Computed values

When *AlH(CH$_3$)F → *AlH(CH$_3$) + *F on RuAl(100) (Al-terminated) is calculated with rev-vdW-DF2, the Al-F bond length in the transition state (breaking bond) is 3.26 angstrom, the magnitude of the imaginary vibrational wavenumber at the saddle point, slab kept rigid is 96 cm^-1, the q$_{Bader}$(ads) at the TS is -0.63 e and the ZPE correction to E$_a$,fwd is -0.04 eV.
When Al(CH$_3$CH(CH$_2$)CH$_3$)3F* → Al(CH$_3$CH(CH$_2$)CH$_3$)3* + F* on the Al-terminated Al$_3$Ta(110) surface is calculated with rev-vdW-DF2, the Al-F bond length in the transition state (breaking bond) is 3.18 angstrom, the magnitude of the imaginary vibrational wavenumber at the saddle point, slab kept rigid is 125 cm^-1, the q$_{Bader}$(ads) at the TS is -1.10 e and the ZPE correction to E$_a$,fwd is -0.02 eV.
When the reaction Al(CH3)3F* → Al(CH3)3* + F* on Al-terminated Al3Ti(110) is calculated with rev-vdW-DF2, the Al-F bond length in the transition state (breaking bond) is 2.42 angstrom, the magnitude of the imaginary vibrational wavenumber at the saddle point, slab kept rigid is 197 cm^-1, the q$_{Bader}$(ads) at the TS is -1.10 e and the ZPE correction to E$_a$,fwd is 0.00 eV.
When the decomposition of chemisorbed or physisorbed AlF$_2$ to surface-bound AlF and F on Al/Ir-terminated IrAl(110) is calculated with rev-vdW-DF2, the Al-F bond length in the transition state (breaking bond) is 2.46 angstrom, the magnitude of the imaginary vibrational wavenumber at the saddle point, slab kept rigid is 144 cm^-1, the q$_{Bader}$(ads) at the TS is 0.25 e and the ZPE correction to E$_a$,fwd is -0.03 eV.